1. Pb5SSe2Te2 (space group R3m), +2.4% biaxial strain in the (0001) plane: LAK harmonic average of the effective mass of holes over crystal directions 0.146 m_e
2. SrPbZr2O6 (space group P4/mmm): SCAN (remark: doubtful) harmonic average of the effective mass of holes over crystal directions 1.626 m_e
3. wolframite-type ScNbO4 (space group P2/c), -1% biaxial strain in the (001) plane: rSCAN (remark: doubtful) harmonic average of the effective mass of holes over crystal directions 1.285 m_e
4. alpha-quartz SiO2 (space group P3221), +2.4% biaxial strain in the (0001) plane, other dimensions held: DFT (PBE) (remark: doubtful) harmonic average of the effective mass of holes over crystal directions 3.626 m_e
5. Ge2NCl (space group #31): GLLB-SC harmonic average of the effective mass of holes over crystal directions 0.772 m_e
6. CsHgAs3O6 (space group #146): DFT (r2SCAN) harmonic average of the effective mass of holes over crystal directions 0.933 m_e
7. Sc2S2Se (space group I-4m2): DFT (r2SCAN) harmonic average of the effective mass of holes over crystal directions 1.191 m_e
8. TlF (space group Pm-3m): DFT (r2SCAN) harmonic average of the effective mass of holes over crystal directions 0.245 m_e
9. Cu2GaAlO4 (space group #58): DFT (PBEsol) (remark: doubtful) harmonic average of the effective mass of holes over crystal directions 3.993 m_e
10. CdZrF6 (space group R-3m): DFT (PBEsol) (remark: doubtful) harmonic average of the effective mass of holes over crystal directions 2.464 m_e
11. GaSc5N6 (space group #8): DFT (PBE) harmonic average of the effective mass of holes over crystal directions 0.379 m_e
12. Ge3Si3N8 (space group #5), -4.5% uniaxial strain along [001]: DFT (PBEsol) (remark: doubtful) harmonic average of the effective mass of holes over crystal directions 1.317 m_e